First-principles data

1. Ba2IrN2 (space group I4/mmm, no. 139): r²SCAN+DMFT at 600 K, paramagnetic mass enhancement by DMFT 1.22, electronic heat capacity coefficient γ by DMFT, per formula unit 15.8 mJ/(mol K²), instantaneous local moment by DMFT 1.27 μB, lasting local moment by DMFT 0.29 μB, paramagnet's gap by DMFT 0.0 eV
2. TiTaN (space group P3m1, no. 156): r²SCAN+DMFT at 600 K, paramagnetic mass enhancement by DMFT 1.07, instantaneous local moment by DMFT 1.468 μB, paramagnet's gap by DMFT 0.0 eV
3. Y5Mo2O12 (space group C2/m, no. 12): PBEsol+DMFT at 600 K, paramagnetic mass enhancement by DMFT 1.55, electronic heat capacity coefficient γ by DMFT, per formula unit 47.1 mJ/(mol K²), largest instantaneous local moment along one axis by DMFT 1.57 μB, paramagnet's largest lasting local moment along one axis by DMFT 0.34 μB, paramagnet's gap by DMFT 0.0 eV